Computed values

Se(SiMe3)2 adsorbed on bare Cu(111), associative (non-dissociative) adsorption at 0.67 nm⁻² / r2SCAN+rVV10 (remark: at best metastable, as a reacted form is lower in r2SCAN+rVV10) / shortest Se-Cu bond length between adsorbate and surface 2.56 Å / largest change in Se-Si bond length on adsorption 0.059 Å / largest change in Si-C bond length on adsorption -0.010 Å